Relaxed structures from a DFT study of the reaction (CH3)3CNH2* → (CH3)3CNH* + H* on Mo(110) precovered with 10.7 NH per nm²

They can include metastable forms and reference structures, such as a clean host or a free molecule. Learned potentials proposed many of the starting structures, and made any amorphous part.

A slab (H12Mo64N12), relaxed in rev-vdW-DF2 with the first 32 atoms held:
88
Lattice="10.9074 0 0 -3.6358 10.2836 0 0 0 27.5" pbc="T T F"
Mo 0 0 6
Mo 2.727 0 6
Mo 5.454 0 6
Mo 8.181 0 6
Mo -0.909 2.571 6
Mo 1.818 2.571 6
Mo 4.545 2.571 6
Mo 7.272 2.571 6
Mo -1.818 5.142 6
Mo 0.909 5.142 6
Mo 3.636 5.142 6
Mo 6.363 5.142 6
Mo -2.727 7.713 6
Mo 0 7.713 6
Mo 2.727 7.713 6
Mo 5.454 7.713 6
Mo 0.909 1.285 8.226
Mo 3.636 1.285 8.226
Mo 6.363 1.285 8.226
Mo 9.089 1.285 8.226
Mo 0 3.856 8.226
Mo 2.727 3.856 8.226
Mo 5.454 3.856 8.226
Mo 8.181 3.856 8.226
Mo -0.909 6.427 8.226
Mo 1.818 6.427 8.226
Mo 4.545 6.427 8.226
Mo 7.272 6.427 8.226
Mo -1.818 8.998 8.226
Mo 0.909 8.998 8.226
Mo 3.636 8.998 8.226
Mo 6.363 8.998 8.226
Mo 1.827 2.528 10.438
Mo 0.918 5.1 10.438
Mo 0.009 7.67 10.438
Mo -0.9 10.241 10.439
Mo 0.001 0.017 10.487
Mo 5.416 0.015 10.461
Mo 8.153 0.075 10.455
Mo -0.907 2.588 10.487
Mo 4.507 2.587 10.46
Mo 7.244 2.645 10.455
Mo -1.817 5.159 10.486
Mo 3.598 5.157 10.461
Mo 6.335 5.216 10.455
Mo -2.726 7.73 10.487
Mo 2.689 7.728 10.46
Mo 5.426 7.787 10.455
Mo 3.667 0.923 12.699
Mo 0.921 1.079 12.726
Mo 6.227 1.714 12.689
Mo 2.758 3.496 12.699
Mo 0.012 3.65 12.727
Mo 5.318 4.283 12.688
Mo 1.849 6.065 12.699
Mo -0.896 6.221 12.726
Mo 4.409 6.855 12.689
Mo 0.94 8.637 12.698
Mo -1.805 8.791 12.726
Mo 3.5 9.425 12.689
Mo 8.992 1.376 12.766
Mo 8.084 3.947 12.765
Mo 7.174 6.518 12.766
Mo 6.265 9.089 12.766
N 5.41 0.025 13.725
N 4.498 2.595 13.725
N 3.593 5.167 13.725
N 2.683 7.737 13.725
N -0.347 2.065 13.989
N 7.675 2.33 14.023
N -1.256 4.637 13.989
N 6.766 4.901 14.023
N -2.165 7.207 13.989
N 5.856 7.471 14.023
N -3.074 9.778 13.988
N 4.947 10.042 14.023
H 5.438 0.01 14.755
H 4.526 2.578 14.755
H 3.62 5.15 14.755
H 2.711 7.722 14.756
H -0.429 2.08 15.011
H -1.339 4.653 15.011
H -2.247 7.222 15.011
H -3.157 9.795 15.011
H 7.676 2.359 15.051
H 6.763 4.929 15.051
H 5.851 7.499 15.051
H 4.942 10.07 15.051
